Calculated properties

splitting of the Si–Br bond in Si(SiH3)3–Br (a cluster mimicking Si after halogen-based etching) by molecular water under aqueous conditions, no further explicit waters, etchant at 1 mol/L, direct path with no adduct by ωB97M-V/C-PCM//B3LYP-D4 (remark: this method missed its lab check) => G_rel of the reactant complex (RC) at 25 °C, with the infinitely separated reactants set to zero 13.3 kJ mol⁻¹, ΔG of the product complex vs. separated reactants (25 °C) 39.4 kJ mol⁻¹
Si-Si bond cleavage in Si(SiH3)(OH)2-SiH3 (a cluster model of silicon) by HF2⁻ in aqueous solution, no added explicit water, 1 mol L⁻¹ etchant, associative reaction path by LC-ωPBE-D3(BJ)/SMD//B3LYP-D4 (remark: this method missed its lab check; with so few waters the separated reactants lie too high, so the etchant seems too reactive) => G_rel of the reactant complex (RC) at 25 °C, with the infinitely separated reactants set to zero 1.7 kJ mol⁻¹, ΔG‡(TS1) vs. separated reactants (Si–F formation, 25 °C) 38.3 kJ mol⁻¹, Gibbs free energy of the intermediate (adduct) relative to the separated reactants at 25 °C 21.7 kJ mol⁻¹, ΔG(TS2) vs. separated reactants (Si–Si cleavage, 2 H transfers, 25 °C) 56.5 kJ mol⁻¹, ΔG of the product complex vs. separated reactants (25 °C) -114.5 kJ mol⁻¹
reaction of aqueous H3PO4 that breaks the Si-O bond of Si(OH)-O at one corner of a Si4O6 cage otherwise terminated by H (a cluster representing SiO2), with 3 extra explicit water molecules and 1 M etchant, via an associative route by PBE0-D3(BJ)/SMD//B3LYP-D4 (remark: this method missed its lab check) => G_rel of the reactant complex (RC) at 25 °C, with the infinitely separated reactants set to zero 8.9 kJ mol⁻¹, ΔG‡(TS1) vs. separated reactants (Si–O formation, 25 °C) 37.4 kJ mol⁻¹, Gibbs free energy of the intermediate (adduct) relative to the separated reactants at 25 °C 27.0 kJ mol⁻¹, Gibbs free energy ΔG at 25 °C of the second transition state, in which the Si–O bond breaks and H is transferred, referenced to infinitely separated reactants 48.5 kJ mol⁻¹, ΔG of the product complex vs. separated reactants (25 °C) -57.1 kJ mol⁻¹
aqueous cleavage of the Si-H bond of SiH(NH2)2-H (a cluster model of hydrogen-rich nitride or polysilazane) by water, associative pathway in pure water, 3 extra explicit H2O by DLPNO-CCSD(T)/CBS//B3LYP-D4 plus ωB97M-V/SMD solvation (remark: this method missed its lab check) => G_rel of the reactant complex (RC) at 25 °C, with the infinitely separated reactants set to zero 17.3 kJ mol⁻¹, activation free energy ΔG‡ from the isolated reactants to TS1 at 25 °C (H transfer with formation of the Si-O bond) 79.2 kJ mol⁻¹, ΔG of the first intermediate (adduct) vs. separated reactants at 25 °C 61.5 kJ mol⁻¹, free energy of intermediate 2 (an adduct) with respect to the isolated reactants at 25 °C -11.5 kJ mol⁻¹, ΔG‡ of TS3 (step with 2 H transfers) with respect to the separated reactants at 25 °C 25.7 kJ mol⁻¹, ΔG(separated reactants → adduct IM3) at 25 °C -28.9 kJ mol⁻¹
H3PO4-mediated hydrolytic scission of the Si–O bond in aqueous Si(OH)3-OAl(OH)2(H2O) (a molecular model of aluminum silicate), with 3 extra explicit water molecules and 1 M etchant, via an associative route by ωB97M-V/C-PCM//B3LYP-D4 (remark: this method missed its lab check; includes the metal's uptake of water; the metal may hold too few waters; forms with a further bridge, which can be much lower, were left out) => G_rel of the reactant complex (RC) at 25 °C, with the infinitely separated reactants set to zero -20.4 kJ mol⁻¹, activation free energy ΔG‡ from the isolated reactants to TS1 at 25 °C (H transfer with formation of the Si-O bond) 50.8 kJ mol⁻¹, ΔG of the first intermediate (adduct) vs. separated reactants at 25 °C 33.5 kJ mol⁻¹, relative Gibbs energy of TS2 (hydrogen transfer, 25 °C, separated reactants as zero) 68.2 kJ mol⁻¹, free energy of intermediate 2 (an adduct) with respect to the isolated reactants at 25 °C 31.5 kJ mol⁻¹, free energy at 25 °C of the third activated complex (cleavage of the Si-O bond) with the separated reactants taken as zero 39.6 kJ mol⁻¹
Si-H bond oxidation by H2O2 together with HF in water, with the Si(SiH3)(OH)2-H cluster representing silicon, multi-step oxidation pathway, 3 extra explicit waters, 1 mol L⁻¹ pre-associated etchant by ωB97M-V/C-PCM//B3LYP-D4 (remark: this method missed its lab check) => G_rel of the reactant complex (RC) at 25 °C, with the infinitely separated reactants set to zero 21.6 kJ mol⁻¹, Gibbs free energy of the first transition state (Si-O bond formation and 2 H transfers) relative to the separated reactants at 25 °C 72.0 kJ mol⁻¹, Gibbs free energy of the intermediate (adduct) relative to the separated reactants at 25 °C 67.6 kJ mol⁻¹, ΔG of the product complex vs. separated reactants (25 °C) -463.3 kJ mol⁻¹
Nb–N bond cleavage in NbO(OH)2-NHNbO(OH)2 (a cluster model of an oxidized niobium nitride surface) by HF in aqueous solution, microsolvated by 3 extra waters, 1 mol/L etchant, metal binds the entering ligand first by PBE0-D3(BJ)/SMD//B3LYP-D4 (remark: this method missed its lab check; includes the metal's uptake of water; the metal may hold too few waters; forms with a further bridge, which can be much lower, were left out) => G_rel of the reactant complex (RC) at 25 °C, with the infinitely separated reactants set to zero -46.9 kJ mol⁻¹, ΔG‡(TS1) vs. separated reactants (Nb–F formation, 25 °C) -33.2 kJ mol⁻¹, ΔG for forming the first intermediate, with the bond unbroken and a new non-water ligand on the metal, from the separate reactants at 25 °C -35.7 kJ mol⁻¹, ΔG of the second intermediate vs. separated reactants (bond intact, new ligand other than H2O on the metal, 25 °C) -78.8 kJ mol⁻¹, Gibbs free energy of TS3 (Nb-N bond cleavage and H transfer) relative to the separated reactants at 25 °C -51.6 kJ mol⁻¹, ΔG of the product complex vs. separated reactants (25 °C) -131.3 kJ mol⁻¹
Ga-O bond-breaking step in wet etching of Ga2O3 (modeled by the GaCl2(H2O)-OGa(OH)2(H2O) cluster) by liquid water, neat H₂O, hydrolytic route, 3 added explicit H₂O by ωB97M-V/C-PCM//B3LYP-D4 (remark: this method missed its lab check; includes the metal's uptake of water; the metal may hold too few waters; forms with a further bridge, which can be much lower, were left out) => G_rel of the reactant complex (RC) at 25 °C, with the infinitely separated reactants set to zero -13.8 kJ mol⁻¹, ΔGTS relative to the free reactants for Ga–O bond scission at 25 °C 10.3 kJ mol⁻¹, ΔG of the product complex vs. separated reactants (25 °C) -1.0 kJ mol⁻¹
Si-O bond breaking by OH⁻(aq) in SiO2 modeled as a SiF3-OSiH3 cluster, with 2 extra explicit water molecules and 1 M etchant, via an associative route by ωB97M-V/C-PCM//B3LYP-D4 (remark: this method missed its lab check) => G_rel of the reactant complex (RC) at 25 °C, with the infinitely separated reactants set to zero 33.8 kJ mol⁻¹, ΔG of the first intermediate (adduct) vs. separated reactants at 25 °C -98.5 kJ mol⁻¹, free energy of the second transition state (formation of the Si–O bond) relative to the isolated reactants at 25 °C -70.0 kJ mol⁻¹, free energy of intermediate 2 (an adduct) with respect to the isolated reactants at 25 °C -68.9 kJ mol⁻¹, Gibbs free energy of the third transition state (Si–O cleavage with 2 H transfers) relative to the separated reactants at 25 °C -24.8 kJ mol⁻¹, ΔG of the product complex vs. separated reactants (25 °C) -94.2 kJ mol⁻¹
Si-H bond scission in SiH2(NH2)-H by OH⁻ in aqueous solution, as a model of hydrogen-rich nitride or polysilazane, with 3 extra explicit water molecules and 1 M etchant, via an associative route by ωB97M-V/C-PCM//B3LYP-D4 (remark: this method missed its lab check) => G_rel of the reactant complex (RC) at 25 °C, with the infinitely separated reactants set to zero 33.3 kJ mol⁻¹, ΔG‡(TS1) vs. separated reactants (Si–O formation, 25 °C) 44.4 kJ mol⁻¹, ΔG of the first intermediate (adduct) vs. separated reactants at 25 °C 17.7 kJ mol⁻¹, relative Gibbs energy of TS2 (hydrogen transfer, 25 °C, separated reactants as zero) 34.4 kJ mol⁻¹, free energy of intermediate 2 (an adduct) with respect to the isolated reactants at 25 °C 12.3 kJ mol⁻¹, Gibbs free energy of TS3 (Si-O bond formation) relative to the separated reactants at 25 °C 42.3 kJ mol⁻¹
Si–O scission in Si(OH)F2-OH by H2F3⁻(aq), with 3 extra explicit water molecules and 1 M etchant, via an associative route by DLPNO-CCSD(T)/CBS//B3LYP-D4 plus ωB97M-V/SMD solvation (remark: this method missed its lab check) => G_rel of the reactant complex (RC) at 25 °C, with the infinitely separated reactants set to zero 9.7 kJ mol⁻¹, activation free energy ΔG‡ from the isolated reactants to TS1 at 25 °C (H transfer with formation of the Si-F bond) 34.0 kJ mol⁻¹, ΔG of the first intermediate (adduct) vs. separated reactants at 25 °C -5.7 kJ mol⁻¹, relative Gibbs energy of TS2 (hydrogen transfer, 25 °C, separated reactants as zero) 12.9 kJ mol⁻¹, free energy of intermediate 2 (an adduct) with respect to the isolated reactants at 25 °C -0.5 kJ mol⁻¹, free energy at 25 °C of the third activated complex (cleavage of the Si-O bond) with the separated reactants taken as zero 16.0 kJ mol⁻¹
H2PO4⁻-induced Si–N scission of Si(OSiH3)3-NHSiH3 (SiON cluster model) in water, with 3 extra explicit water molecules and 1 M etchant, via an associative route by ωB97M-V/C-PCM//B3LYP-D4 (remark: this method missed its lab check) => G_rel of the reactant complex (RC) at 25 °C, with the infinitely separated reactants set to zero 30.5 kJ mol⁻¹, ΔG‡(TS1) vs. separated reactants (Si–O formation, 25 °C) 39.6 kJ mol⁻¹, ΔG of the first intermediate (adduct) vs. separated reactants at 25 °C 31.2 kJ mol⁻¹, relative Gibbs energy of TS2 (2 H transfers, 25 °C, separated reactants = 0) 68.0 kJ mol⁻¹, free energy of intermediate 2 (an adduct) with respect to the isolated reactants at 25 °C 16.6 kJ mol⁻¹, free energy at 25 °C of the third activated complex (cleavage of the Si-N bond) with the separated reactants taken as zero 27.9 kJ mol⁻¹